Computed values

Calculations on CaNiN (calcium nickel nitride) (P4₂/mmc, #131) with r2SCAN yield an E_form of -0.76 eV per atom.
Calculations on RbGaTe₂ (I4/mcm, #140) with r2SCAN+rVV10 yield an E_form of -0.85 eV per atom.